First-principles data

Task: estimate the r2SCAN result for Ag₂Au₂Ti₇Zr (I4mm) (+2.25% biaxial strain parallel to (001)).
Answer: mean atomic volume 18 Å3/atom

Task: estimate the LDA result for VClBr₃ (Pmn2₁) (under 1 GPa).
Answer: magnetization M 0.2 μB per atom

Q: What does rev-vdW-DF2 give for WSSe (Pm) (+0.75% uniaxial strain along [001])?
A: The mean atomic volume is 19 Å3/atom.

Q: What does r2SCAN give for SiGe₄ (R3̄m) (under 1.5 GPa)?
A: The harmonic average of the effective mass of holes over crystal directions is 0.092 m_0.

Task: estimate the GW (G0W0@r2SCAN) result for CBrN (Pmmn).
Answer: calculated electronic band gap 8.7 eV

Q: What does MACE-MPA-0 (machine-learned potential) give for LiYBaSe₃ (P2₁/m)?
A: The ΔH_f is -1.8 eV per atom.

Q: What does r2SCAN give for TiScY₂O₆ (R3̄)?
A: The mass density is 4.949 g/cm³, the average nearest-neighbor distance ⟨d_NN⟩ is 2.079 Å, the a is 5.635 Å, the c-axis lattice parameter is 13.42 Å and the average distance from the Ti site to its 6 nearest neighbors is 2.035 Å.

Task: estimate the r2SCAN result for SbP3 (R3).
Answer: strong-absorption edge at α = 10 × 10⁴ cm⁻¹ 1.277 eV, reflectivity R(λ = 589 nm) 54.87 %, refractive index at 589 nm 5.061, extinction coefficient k at 589 nm 2.850, refractive index at 193 nm 1.446 and extinction coefficient k at 193 nm 2.567